Within DFT-LDA, a W atom occupying a Nb lattice site (W(Nb)) in tetragonal SrNbIr₂Al (space group I-4m2, tetragonal) (site fraction 1/5) (remark: doubtful: it includes the strain energy of another functional's geometry) is found to have a ΔE_sub of 0.89 eV.

Within DFT-LDA, IrRhAl2 (space group Fm-3m) (remark: doubtful: it includes the strain energy of another functional's geometry) is found to have a ΔE_f of -1.00 eV per atom.

Cd3Hg2S4Te (space group Imm2) was studied in vdW-DF2 (remark: doubtful: it includes the strain energy of another functional's geometry), where its ΔE_f equals -0.35 eV per atom.

Within hybrid DFT (HSE06), a (110) slab of chalcopyrite CuGaTe₂ (space group I-42d, tetragonal) (d_slab = 6.4 Å) is found to have a computed minimum direct energy gap of 1.228 eV. In experiments on bulk CuGaTe2 (chalcopyrite, I-42d), the band gap is 1.18 eV.